First-principles data

At the PBEsol level, the Ti-Pd-Ni-Al compound TiPdNiAl (P-6m2, no. 187) (-2% biaxial strain in the (10-10) plane) (remark: doubtful: the differences between the cells may be largely numerical noise or rounding) shows a density of states within about 0.2 eV of the Fermi level of 0.713 states/eV per atom.